First-principles data

bare Mo(110), C atom (in C10H9Ni; bonded to H and 2 C, and to 2 Mo of the surface) of reacted NiCp2 (split into C10H9Ni (on Mo) and H (on Mo)), coverage 0.89 per nm² by r²SCAN+rVV10 (remark: other products may be lower) -> bond length C-H 1.10 Å, shortest bond length C-C 1.46 Å, longest bond length C-C 1.53 Å, shortest bond length C-Mo (to the surface) 2.16 Å, longest bond length C-Mo (to the surface) 2.63 Å, height above the adsorbate-free surface's top heavy atom 2.0 Å
GaAs (F-43m) with P on 6.25% of the As sites (1.4×10²¹ cm⁻³), periodic array of neutral dopants, at the undoped r2SCAN lattice by r²SCAN (remark: not checked against measurements) -> calculated change in the band gap from the dopants' lattice strain alone 0.059 eV
N replacing O near the interface of an amorphous Al$_2$O$_3$ layer on amorphous InGaZnO$_4$, site in the amorphous InGaZnO$_4$ film, 0.6 Å off interface 2, bonds to 1 aluminum, 1 gallium and 1 indium by HISS (remark: one site in one model; includes a wider rearrangement of the stack; not converged with the cell's size; an unsure charge correction; its depth differs with its charge; the same calculation in HSE06 missed its lab check) -> transition level above valence band of amorphous InGaZnO4 (+5/+1) 2.15 eV
gas-phase ion-pair formation e⁻ + CoCp(NMe3) → Co(NMe3)⁺ + Cp⁻ + e⁻ by B2GP-PLYP-D3(BJ)//ωB97X-D3(BJ) (remark: not checked against measurements) -> thermochemical threshold energy at 0 K 7.42 eV
Rh (fcc) sigma-3 (112)[1$\bar{1}$0] symmetric tilt grain boundary containing Zn, one segregated atom for every 0.71 nm² of boundary by GGA-PBEsol (remark: only its sign in r2SCAN was checked against measurements) -> Rice-Wang change in the work of separation per solute atom (negative if embrittling) (solute left where the cleavage finds it) -0.49 eV
bare Co(0001), surface Co atom (bonded to H and 9 Co, and to C of the adsorbate; 0.1 Å above the adsorbate-free surface's top heavy atom) beside intact adsorbed AlEt3, coverage 1.19 per nm² by RPBE ΔSCF on r²SCAN+rVV10 geometries (remark: its lab check passed, but had no case like this; partly dissociated, with a bond stretched by over 18%; its calibration, in a metal, may not carry over; at best metastable, as a reacted form is lower; about the mean of a spin-split line) -> core-level Co 2p3/2 binding energy (from the Fermi level, calibrated to one measured line) 778.14 eV
cerium-doped HfO$_2$, antipolar orthorhombic phase (Pbca), dopant concentration 6.25% of cation sites, epitaxial constraint: polar phase (001), biaxial strain +1%, orientation of lowest energy for this phase, 1 SQS, Hf$_{30}$Ce$_2$O$_{64}$ by r²SCAN+rVV10 -> volume per cation site 33.70 Å³, mean in-plane stress (positive if tensile) 3.6 GPa
Ga-Zn-O in the amorphous phase (Ga:Zn at. ratio 1:2), Zn atom (neighbours O at 1.90, 1.95 and 2.02 Å; H at 1.66 Å; nearest metal Zn at 2.81 Å; 1.66 Å from the defect) at an O vacancy holding one H (charge +1; as H on metal; the missing O was bonded to 4 Zn; nearest metals Zn at 1.7 Å, Zn at 2.0 Å, Zn at 2.2 Å, Zn at 2.7 Å and Zn at 3.2 Å) by LAK on r²SCAN geometries (remark: such values missed their lab check; a learned potential made the glass) -> quadrupole coupling C_Q of ⁶⁷Zn 19.6 MHz, field-gradient asymmetry η 0.54
pre-reaction complex of the gas-phase protolysis Ga(C$_2$H$_5$)(NH$_2$)$_2$ + NH$_3$ → Ga(NH$_2$)$_3$ + C$_2$H$_6$, 2S+1 = 1 by r²SCAN-D4//ωB97X-D3(BJ) (remark: not checked against measurements) -> enthalpy at 298 K relative to the separated reactants -58.9 kJ/mol
gaseous SnH(SiH3), name: hydrido(silyl)tin by G0W0@ωB97X-D3(BJ)//ωB97X-D3(BJ) (remark: not checked against measurements) -> binding energy of occupied level 2 (counted from the highest, with levels of like energy grouped) 10.1 eV, binding energy of occupied level 3 (counted from the highest, with levels of like energy grouped) 12.4 eV, binding energy of occupied level 4 (counted from the highest, with levels of like energy grouped) 15.1 eV, binding energy of occupied level 5 (counted from the highest, with levels of like energy grouped) 17.8 eV
tetragonal SrTiO3 in I4/mcm, Ni on Ti's site, charge -1, spin 1/2, about C1 symmetry, nucleus: Ni with 6 O at 1.90 to 2.06 Å, part of the defect and with the most spin by r²SCAN on HSE06 geometries (remark: not checked against measurements; some of the distortion may be the host's own) -> quadrupole coupling eQVzz/h of ⁶¹Ni -36.5 MHz
Au diffusion along the coincidence-site-lattice interface between Ir(111) and O-terminated α-quartz SiO$_2$(0001), surface cell ratio 13:4, misorientation 13.9°, ε1 = -0.4% and ε2 = -0.4% in SiO$_2$ by RPBE (remark: the same calculation in r2SCAN missed its lab check; an idealized interface) -> energy of the substitutional Au above the most stable state of Au there 0.09 eV, energy of the pair of substitutional Au and a vacancy on Ir sites above the most stable state of Au there 0.00 eV, energy of the Au interstitial or interstitialcy above the most stable state of Au there 1.40 eV
N replacing O near the interface of an amorphous SiO$_2$ layer on amorphous InGaZnO$_4$, site in the amorphous InGaZnO$_4$ film, 1.3 Å off interface 1, bonds to 1 gallium and 2 indium by HSE (remark: one site in one model) -> net spin moment (charge state +3) 2 μB, length of the N atom's shortest bond, to O (charge state +3) 1.283 Å, intrinsic atomic orbital (IAO) charge of the N atom (charge state +3) 0.00 e, largest Hirshfeld spin of one atom, on N (charge state +3) 1.38 μB
boron nitride, N knock-on, hexagonal BN structure, bonded to 3 B, 192-atom cell at 0 K, at r2SCAN+rVV10's lattice, kicked about 3° off [11-20], 33° from pointing at a bonded neighbour, on a line that passes 0.1 Å from the N atom 2.5 Å ahead, one trajectory after a recoil of 32.6 eV by r²SCAN molecular dynamics -> potential energy over the perfect crystal's (at 26.96 fs) 23.99 eV, potential energy over the perfect crystal's (at 39.43 fs) 22.60 eV, potential energy over the perfect crystal's (at 58.53 fs) 20.29 eV, potential energy over the perfect crystal's (at 87.07 fs) 19.05 eV, potential energy over the perfect crystal's (at 130.94 fs) 17.65 eV, potential energy over the perfect crystal's (at 195.63 fs) 15.13 eV
hydroxylated (101) face of α-cristobalite SiO$_2$ with 4.9 OH nm⁻² present as single silanols, band of the O-H stretch of hydrogen-bonded OH bonded to Si (one mode per cell) at the reacting site before the step Ga-O-H* + HfCl4 → Ga-O-HfCl3* + HCl (earlier: GaMe3 binds at O-H and loses Me as CH4, then H2O replaces the grafted group's Me with OH, releasing CH4 (twice)), supercell cross-section 1.6 nm² by GGA-PBEsol (remark: not checked against measurements; another conformer than in r2SCAN+rVV10; rough, from few k-points) -> infrared intensity (per cell, summed over both in-plane directions) 1100 km/mol
clean Ni(111) single-crystal surface, ordered monolayer of the carboxylic acid C3H6O2 (R-COOH → RCOO* + ½ H2, R = ethyl), coverage 5.5 molecules nm⁻², 2 per surface cell by BEEF-vdW on rev-vdW-DF2 geometries (remark: not checked against measurements; uncertain by about 0.2 μB) -> change in the ferromagnetic slab's spin moment on coating 0.2 μB per molecule